Computed values

Compound & Symmetry & System & Functional & Remark & Result \\
\hline
amorphous In-Ga-Zn-O (In:Ga:Zn = 2:3:1) & - & O atom (bonded to 3 Ga; 2.78 Å from the defect) at an O vacancy (charge 0; the missing O was bonded to 1 In and 2 Ga; nearest metals In at 1.3 Å, Ga at 1.8 Å, Ga at 2.4 Å, In at 3.3 Å and Zn at 3.5 Å) & HSE06 on r²SCAN geometries & such values missed their lab check; a learned potential made the glass & ¹⁷O C_Q 5.51 MHz \\
4H-SiC & P63mc & As on Si's site next to interstitial N, in its lowest form at each charge & r2SCAN & the pair may not be bound; not checked against measurements & relaxation volume of the defect with charge +2, electron chemical potential at the VBM 13.2 Å³; V$_{rel}$ (q = +2, E$_{F}$ = CBM) 13.9 Å³; biaxial strain coefficient of the formation energy ((001) plane, tensile strain positive) in charge state +2, Fermi energy at the valence-band maximum -428 meV/%; strain sensitivity of the defect formation energy under [100] uniaxial tensile stress, signed minimum over orientations (q = +2, Fermi level at VBM) -218 meV/%; upper limit over orientations of the formation energy vs. tensile strain slope, uniaxial stress along [100], charge +2, Fermi energy at the valence band edge -77 meV/% \\
B1-phase GaN with Zn occupying 25% and W occupying 8.33% of cation sites & - & stress-free, one quasi-random Ga32Zn12W4N48 cell & LDA & the same calculation in r2SCAN+rVV10 missed its lab check & energy relative to the wurtzite phase 601.4 meV per formula unit \\
otherwise H-covered Si(110) & - & band of the Si-Si stretch of SiH3 bonded to Si (mixed with the motion of the slab's own bonds; one mode per cell) at the reacting site after the step Si2H6(g) → SiH3* + SiH3* (at two bonded surface atoms (bare Si and bare Ge)), 1.3 nm² cell & PBEsol & not checked against measurements; the product may have lower forms; less sure, as it couples to atoms that were held & infrared intensity per cell for polarization perpendicular to the surface 0.0 km/mol \\